DFT results

RPBE//rev-vdW-DF2 predicts that the reaction CH3CH(CH3)OH* → CH3C(CH3)OH* + H* on Mo(110) precovered with 1.8 CH2CHCHCH2 per nm² (1.12 nm² cell) (remark: the layer has a lower arrangement that the search missed; the reactant is unbound in this method, so this means little) has a forward activation barrier from the adsorbed reactant of 1.15 eV.
optB88-vdW//rev-vdW-DF2 predicts that the surface reaction CH₃CH₂OH_ads → CH₃CHOH_ads + H_ads on Ir(111) with 7.8 × 10¹⁴ cm⁻² of preadsorbed CO (simulation cell of 1.03 nm² in the surface plane) (remark: the same calculation in rev-vdW-DF2 missed its lab check on clean surfaces' barriers; the layer rearranges into a higher form than its reference, and a lower one may exist) has a forward activation barrier from the adsorbed reactant of 1.20 eV, a reverse barrier height, Eb,rev, from products at infinite separation on the surface of 0.94 eV, a transition-state level on the energy profile, with the gas-phase reactant as zero of 0.57 eV and a difference in gas-referenced transition-state energy between the covered and clean surfaces (covered − clean) of 0.65 eV.
RPBE//rev-vdW-DF2 gives the reaction CoCp(CO)2* → Co(CO)2* + (Cp)* on Si-terminated CoSi2(111) precovered with 8.1 H per nm² (1.49 nm² cell) (remark: the layer has a lower arrangement that the search missed; DFT didn't follow the whole path; the reactant is unbound in this method, so this means little) a forward activation barrier from the adsorbed reactant of 0.80 eV.
rev-vdW-DF2 gives the CH₂CN* → CHCN* + H* step on the (001) face of Al/Cu-terminated η2-CuAl, indexed with b < c < a (remark: this method missed its lab check) a forward activation barrier from the adsorbed reactant of 1.20 eV.
optB88-vdW//rev-vdW-DF2 predicts that the reaction (CH3)2NNH2* → N(CH3)2* + NH2* on Rh(111) precovered with 7.9 NH per nm² (1.01 nm² cell) (remark: the same calculation in rev-vdW-DF2 missed its lab check on clean surfaces' barriers; the layer rearranges into a higher form than its reference, and a lower one may exist) has a forward activation barrier from the adsorbed reactant of 1.31 eV and a transition-state level on the energy profile, with the gas-phase reactant as zero of 0.56 eV.
rev-vdW-DF2 predicts that the reaction Ru(C6H6)(chd)* → Ru(cyclo[CH2CHCHCHCHCH])(C6H6)* + H* on Al/Ru-terminated RuAl(110) (chd: 1,3-cyclohexadiene) (remark: this method missed its lab check; the barrier may be too low, as DFT didn't follow the whole path) has a forward activation barrier from the adsorbed reactant of 0.62 eV and a transition-state level on the energy profile, with the gas-phase reactant as zero of -0.50 eV.
optB88-vdW//rev-vdW-DF2 gives the reaction Ni(CH3N(CH3)CH2C(CH3)O)* → Ni* + CH3N(CH3)CH2C(CH3)O* on Ni/Si-terminated NiSi(010) (axes b < a < c) (remark: the same calculation in rev-vdW-DF2 missed its lab check; the barrier may be too low, as DFT didn't follow the whole path) a forward activation barrier from the adsorbed reactant of 0.62 eV.
RPBE//rev-vdW-DF2 gives the dissociation of adsorbed SiBr₂I₂ into adsorbed SiBrI₂ and Br on Mo/Si-terminated tetragonal MoSi₂(110) (remark: the barrier may be too low, as DFT didn't follow the whole path) a forward activation barrier from the adsorbed reactant of 0.23 eV and a transition-state level on the energy profile, with the gas-phase reactant as zero of -1.09 eV.